First-principles data

Ti2Ta2Zn [Fmmm] by HSE06 (remark: doubtful: it includes the strain energy of another functional's geometry) → ΔEf -0.01 eV atom⁻¹
Y4Ag2InGa [#166], (11-20) surface plane, 12.8 Å slab by r2SCAN → mean nearest-neighbour distance 3.058 angstrom, slab thickness between the outermost nuclei 10.75 angstrom, minimum interatomic distance 2.918 angstrom
Ti6PtGe2 [#189], (10-10) surface plane, 18.6 Å slab by HSE06 (remark: doubtful: it includes the strain energy of another functional's geometry) → surface energy γ 2.32 J/m²
Ba2Ti6O13 [#12], Y_Ba, 1 of 4 replaced by r2SCAN → DOS within ~0.4 eV of EF 0.318 states/eV per atom
ordered ZnS0.625Se0.375 [#25] by HSE06 → calculated widest DOS gap near the Fermi level EF 2.517 eV, calculated highest occupied to lowest unoccupied eigenvalue gap 2.517 eV
MgP4 [#2], As_P (4-fold site), 1 of 24 replaced by DSH → calculated widest DOS gap near the Fermi level EF 1.205 eV, calculated highest occupied to lowest unoccupied eigenvalue gap 1.205 eV
Ba2AuP, (110) film, about 8 Å thick (on the ordered crystal's own axes), with Sb for the outermost P by HSE06 → calculated E_gap 0.44 eV
Mo4S5Se2Te, Sb_Se (site 2 of 2) in a sheet, 1 of 8 replaced by r2SCAN+rVV10 (remark: doubtful) → ionization potential 5.38 eV
In2AlAs3 [P-3m1], (10-10) surface, 10.2 Å film by HSE06 → calculated E_gap 0.00 eV
WO3 [Pbcn], Te substituting for W, 1 in 8 by PBEsol (remark: doubtful: the cell isn't fully relaxed) → substitutional energy 5.58 eV
Pt3Cu2Al3 [P4mm], neutral Cu-on-Al antisite (next to 6 Al, 4 Cu and 2 Pt), 32-atom cell, from the pure elements by BEEF-vdW (remark: doubtful: it includes the strain energy of another functional's geometry) → E_form 0.11 eV
HgGeTe [#156], neutral V_Ge, vs. pure elements, 27 atoms/cell by r2SCAN+SOC (remark: doubtful: it includes the strain energy of another functional's geometry) → E_form 0.29 eV
Ca2B2SiO7 [#113], (100) surface plane, 3.5 Å slab by optB88-vdW → calculated E_gap 4.01 eV
CaCuAl [Pnma], (100) surface, 14.0 Å film by HSE06 → DOS within ~0.2 eV of EF 0.328 states/eV per atom
Hf3VO8 [#12] by HSE06 → calculated highest occupied to lowest unoccupied eigenvalue gap 2.758 eV, maximum local spin moment 0.883 μ_B
Ba7Al4Ge9 [#42], Hg_Al (4-fold site), 1 of 8 replaced by HSE12s → DOS within ~0.4 eV of EF 0.276 states/eV per atom
ScSCl [#59] by SevenNet-0+D3(BJ) (machine-learned potential) → V/N 22.8 Å^3/atom
ZnBi2F12 [P-1], sheet, 2 layers by HISS+SOC → CBM depth below vacuum 7.70 eV
Ba3Pd2Ge4, (110)-oriented slab, ca. 8 Å thick, in the ordered crystal's own setting by BEEF-vdW → DOS within ~0.2 eV of EF 0.684 states/eV per atom
SiO2 [#182], Ir_Si, 1 of 12 replaced by vdW-DF-cx → net spin magnetisation per cell 1 μ_B, maximum local spin moment 0.597 μ_B
LaMnTiGe2 [#119], (100) surface plane, 8.1 Å slab by MACE-MPA-0 (machine-learned potential) → surface energy γ 1.43 J/m²
La4YSe5 [#139] by r2SCAN+rVV10 → DOS within ~0.2 eV of EF 0.579 states/eV per atom
ordered Ba0.5Sr0.5Cl2 [#166], O_Cl (10-fold site), 1 of 16 replaced by LC-ωPBE (remark: doubtful) → calculated widest DOS gap near the Fermi level EF 9.702 eV
Ta12Os3Ru [#139] by optB86b-vdW → DOS within ~0.4 eV of EF 0.519 states/eV per atom, ΔH_mix relative to Ta3Ru (P4/mmm) and Ta3Os (P4/mmm) -0.868 meV/atom